Simulation summary

AgBS2 (R3c, rhombohedral)
functional: r²SCAN
elastic constant (C11): 66.8 GPa
elastic constant (C12): 36.3 GPa
elastic constant (C13): 26.6 GPa
elastic constant (C33): 27.1 GPa
elastic constant (C44): 5.2 GPa
elastic constant (C14): 2.5 GPa

LaGa3(BO3)4 (R32, rhombohedral)
functional: r²SCAN
elastic constant (C11): 341 GPa
elastic constant (C12): 212 GPa
elastic constant (C13): 113 GPa
elastic constant (C33): 222 GPa
elastic constant (C44): 56.1 GPa
elastic constant (C14): 16.1 GPa

Ba5(BO3)3(CN) (C2221)
functional: r²SCAN
elastic constant (C11): 125 GPa
elastic constant (C12): 44.9 GPa
elastic constant (C13): 52.5 GPa
elastic constant (C22): 92.8 GPa
elastic constant (C23): 47.0 GPa
elastic constant (C33): 99.8 GPa

InAs3O9 (Cc, monoclinic)
functional: r²SCAN
elastic constant (C11): 86.9 GPa
elastic constant (C12): 39.1 GPa
elastic constant (C13): 19.2 GPa
elastic constant (C22): 86.1 GPa
elastic constant (C23): 27.9 GPa
elastic constant (C33): 54.1 GPa

wurtzite-stannite Ag2ZnGeS4
functional: r²SCAN
elastic constant (C11): 92.6 GPa
elastic constant (C12): 46.8 GPa
elastic constant (C13): 36.5 GPa
elastic constant (C22): 96.1 GPa
elastic constant (C23): 55.3 GPa
elastic constant (C33): 117 GPa

SrRhRuO6 (P312, trigonal)
functional: PBEsol+U
elastic constant (C11): 212 GPa
elastic constant (C12): 125 GPa
elastic constant (C13): 58.6 GPa
elastic constant (C33): 93.6 GPa
elastic constant (C44): 35.9 GPa
elastic constant (C15): 13.1 GPa

ordered Hg0.2Cd0.8Te (R3m, rhombohedral)
functional: r2SCAN+rVV10 and r2SCAN
elastic constant (C11): 65.1 GPa
elastic constant (C12): 33.9 GPa
elastic constant (C13): 29.9 GPa
elastic constant (C33): 68.6 GPa
elastic constant (C44): 11.6 GPa
elastic constant (C14): -5.5 GPa

AgGaSiSe4 (I-4)
functional: r2SCAN+rVV10 and r2SCAN
elastic constant (C11): 59.5 GPa
elastic constant (C12): 24.5 GPa
elastic constant (C13): 36.9 GPa
elastic constant (C33): 58.8 GPa
elastic constant (C44): 29.9 GPa
elastic constant (C66): 26.7 GPa

Ag3SF (R3)
functional: r²SCAN
elastic constant (C11): 65.1 GPa
elastic constant (C12): 42.0 GPa
elastic constant (C13): 42.4 GPa
elastic constant (C33): 58.4 GPa
elastic constant (C44): 12.1 GPa
elastic constant (C14): 4.9 GPa

Y3AlO6 (Cmc21, orthorhombic)
functional: r²SCAN
elastic constant (C44): 65.3 GPa
elastic constant (C55): 58.6 GPa
elastic constant (C66): 52.9 GPa

Zn4P6N12Te (I-43m, cubic)
functional: r²SCAN
elastic constant (C11): 254 GPa
elastic constant (C12): 124 GPa
elastic constant (C44): 101 GPa

K2Zn2Si8O19 (C2, monoclinic)
functional: r²SCAN
elastic constant (C46): 4.9 GPa

ordered CdTe0.5Se0.25S0.25 (I-42m, tetragonal)
functional: r2SCAN+rVV10 and r2SCAN
elastic constant (C11): 61.5 GPa
elastic constant (C12): 44.8 GPa
elastic constant (C13): 44.1 GPa
elastic constant (C33): 58.9 GPa
elastic constant (C44): 19.3 GPa
elastic constant (C66): 21.5 GPa

Dy3CuSiS7 (P63)
functional: r²SCAN
elastic constant (C11): 139 GPa
elastic constant (C12): 44.4 GPa
elastic constant (C13): 57.0 GPa
elastic constant (C33): 95.3 GPa
elastic constant (C44): 41.5 GPa

Ba5OS4 (I4, tetragonal)
functional: r2SCAN+rVV10 and r2SCAN
elastic constant (C16): -9.4 GPa

ordered Cd0.2Zn0.8Se0.8S0.2 (Imm2, orthorhombic)
functional: r²SCAN
elastic constant (C44): 37.7 GPa
elastic constant (C55): 36.9 GPa
elastic constant (C66): 16.3 GPa

Bi2TiO5 (Cmc21)
functional: r²SCAN
elastic constant (C44): 35.3 GPa
elastic constant (C55): 36.3 GPa
elastic constant (C66): 58.2 GPa

polar Dion–Jacobson phase CsNdNb2O7
functional: r²SCAN
elastic constant (C11): 89.6 GPa
elastic constant (C12): 47.4 GPa
elastic constant (C13): 42.6 GPa
elastic constant (C22): 168 GPa
elastic constant (C23): 56.8 GPa
elastic constant (C33): 155 GPa

ordered Cd0.5Zn0.5Se0.5S0.5 (P3m1, trigonal)
functional: r²SCAN
elastic constant (C11): 84.8 GPa
elastic constant (C12): 45.1 GPa
elastic constant (C13): 41.3 GPa
elastic constant (C33): 120 GPa
elastic constant (C44): 18.2 GPa
elastic constant (C14): -0.6 GPa

FeRhNbO6 (P42nm)
functional: PBEsol+U
elastic constant (C11): 265 GPa
elastic constant (C12): 204 GPa
elastic constant (C13): 169 GPa
elastic constant (C33): 365 GPa
elastic constant (C44): 83.1 GPa
elastic constant (C66): 193 GPa

Sn3W(PO4)6 (R3, rhombohedral)
functional: r²SCAN
elastic constant (C15): -1.4 GPa

NiTi3Sn2(PO4)6 (R3)
functional: r2SCAN+U and HSE06
elastic constant (C15): -3.2 GPa

CaBi2PdO6 (R3, rhombohedral)
functional: r²SCAN
elastic constant (C11): 157 GPa
elastic constant (C12): 122 GPa
elastic constant (C13): 62.7 GPa
elastic constant (C33): 114 GPa
elastic constant (C44): 42.0 GPa
elastic constant (C14): -9.0 GPa

P2TeS6 (R3, rhombohedral)
functional: r2SCAN+rVV10 and r2SCAN
elastic constant (C11): 59.8 GPa
elastic constant (C12): 27.5 GPa
elastic constant (C13): 4.5 GPa
elastic constant (C33): 27.0 GPa
elastic constant (C44): 6.7 GPa
elastic constant (C14): -0.9 GPa